First-principles data

When B3PAsSb [No. 156] is calculated with r²SCAN (remark: without LO-TO splitting), the highest phonon wavenumber at q = 0 (without LO–TO splitting) is 780 cm-1.
When ScGe [Pnma] is calculated with r2SCAN+SOC, the mean density of states in a window of roughly ±0.2 eV centred on E_F is 0.425 states/eV per atom.
We ran r²SCAN on LuScNb2O8 [I-4m2] and found that its average electron effective mass is 1.07 mₑ.
We ran r²SCAN on ZrV5N6 [P-3m1] and found that its heat of formation is -1.23 eV per atom.
We ran r2SCAN0 on Cs2V2TeSSe4 [P1] and found that its atomic volume is 32.0 A^3/atom.
We ran GGA-PBEsol on K2LaBiSe4 [No. 10] and found that its bulk modulus B is 35 GPa.
We ran rVV10 on Sn2ZnO2Cl2 [No. 12] and found that its average electron effective mass is 0.44 mₑ.
We ran r²SCAN on BeHg4S4Te [No. 160] and found that its heat of formation is -0.27 eV per atom.